First-principles data

ScBC in P63/mmc, element: C, hole: whole
functional: r2SCAN, with a whole hole
C K-edge energy at the first inflection point (full core hole): 284.9 eV
C K-edge first-peak energy with a full core hole: 285.5 eV
σ_abs at the first C K-edge XAS peak (FCH): 1.532 Mb
energy of the strongest C K-edge peak (full core hole): 289.0 eV